Q: What does OFR2 give for TaRhRuCu in F4̄3m?
A: The energy of formation is -0.26 eV/atom.

Q: What does optB86b-vdW give for Mg5InSi in P4/mmm?
A: The energy of formation is -0.05 eV/atom.

Task: estimate the DFT-LDA result for Ag3AuS2 in R-3m (remark: doubtful: it includes the strain energy of another functional's geometry).
Answer: energy of formation 0.04 eV/atom

Q: What does r2SCAN meta-GGA give for Ag3Cu in P63/mmc?
A: The energy of formation is 0.09 eV/atom.

Q: What does SevenNet-0 (machine-learned potential) give for In₄BSb₅ in R3m?
A: The energy of formation is 0.14 eV/atom.

Task: estimate the SevenNet-0 (machine-learned potential) result for Ba₃InO in Pm3̄m.
Answer: energy of formation -1.30 eV/atom

Task: estimate the HSE06 hybrid DFT result for GaAlNSb in Pmc2₁.
Answer: energy of formation -0.26 eV/atom

Q: What does mBEEF give for CoPdSn₄ in P4/mmm?
A: The energy of formation is -0.30 eV/atom.

Task: estimate the RPA@r2SCAN result for Heusler Rh₂CuSn.
Answer: energy of formation -0.42 eV/atom

Q: What does HSE06 hybrid DFT give for cubic inverse perovskite Sr₃SiO?
A: The energy of formation is -1.34 eV/atom.

Task: estimate the DFT (PBEsol) result for IrAg₃ in Pm3̄m.
Answer: energy of formation 0.42 eV/atom

Task: estimate the r2SCAN meta-GGA result for BiCrO3 in R3c.
Answer: energy of formation -1.84 eV/atom

Task: estimate the DFT (PBEsol) result for Ba₂LuBiO₆ in Fm3̄m.
Answer: energy of formation -2.51 eV/atom

Task: estimate the HSE06 hybrid DFT result for Hf₂ZnNi₃Al₂ in P4̄m2.
Answer: energy of formation -0.54 eV/atom

Task: estimate the DFT-LDA result for CaCuAl in P6̄2m.
Answer: energy of formation -0.28 eV/atom

Task: estimate the DFT-LDA result for FeInF₆ in R3̄ (remark: not the ground state; doubtful: it includes the strain energy of another functional's geometry).
Answer: energy of formation -2.44 eV/atom

Q: What does DFT (PBEsol) give for MgZn3S4 in P-4m2?
A: The energy of formation is -0.96 eV/atom.

Q: What does r2SCAN+rVV10 give for tetradymite-type Sb₂SeTe₂?
A: The energy of formation is -0.20 eV/atom.

Task: estimate the DFT (PBEsol) result for TaPt₄ in I4/m.
Answer: energy of formation -0.57 eV/atom

Task: estimate the revTPSS result for In₂Ga₅AlN₈ in P3m1 (remark: doubtful: it includes the strain energy of another functional's geometry).
Answer: energy of formation -0.39 eV/atom

Q: What does r2SCAN meta-GGA give for Al4PAs2Sb in I-4?
A: The energy of formation is -0.53 eV/atom.

Q: What does optB88-vdW give for HfMoSn₂S₈ in C2/m (remark: doubtful: it includes the strain energy of another functional's geometry)?
A: The energy of formation is -0.83 eV/atom.

Task: estimate the r2SCAN meta-GGA result for VPd₃Cu₂ in P4/mmm.
Answer: energy of formation -0.16 eV/atom

Q: What does DFT (PBEsol) give for CdZn₆S₇ in R3m?
A: The energy of formation is -0.79 eV/atom.